Computed values

crystal; symmetry; system; theory; surface energy per unit area [J m⁻²]; experiment
In₂Al₃P₄As(112̄0) slab; R3m; 4.0 Å thick film; PET-OMat-S+D3(BJ) (machine-learned potential); 0.79; -
body-centered cubic Mo(110) slab; -; 8.9 Å thick film; r2SCAN+D3(BJ)-ATM+SOC; 3.37; Mo (Im-3m): mean surface energy 1.96 J/m² (solid-vapor, at the melting point)
hexagonal close-packed Al(101̄0) slab; -; 14.8 Å thick film; MACE-MPA-0 (machine-learned potential); 0.77; Al (Fm-3m): mean surface energy 1.1 J/m² (300 K, approximate)
GaAl₂As₂Sb(010) slab; Cm; 6.3 Å thick film; PET-OMAD-S (machine-learned potential); 0.67; -